Calculated properties

| Formula | Symmetry | Method | Highest zone-center phonon frequency of the computed cell [cm^-1] |
|---|---|---|---|
| orthorhombic rubidium potassium sodium fluoride (RbKNaF<sub>3</sub>) | Imm2 | GGA-PBEsol | 327.5 |